DFT results

Formula, Case, Method, Remark, "E_B(Al 2p3/2) (adsorbate-free surface E_vac = 0, calibrated to one experimental line) [eV]"
pristine (0001) facet of α-phase Al2O3, "surface Al atom (bonded to 3 O, and to F of the adsorbate; 0.2 Å above the adsorbate-free surface's top heavy atom) beside intact adsorbed CF3COOH, coverage 0.73 per nm²", HSE06 ΔSCF on r²SCAN+rVV10 geometries, "its lab check passed, but had no case like this; its calibration, in a metal, may not carry over; at best metastable, as a reacted form is lower; a bond of the surface opens", 78.93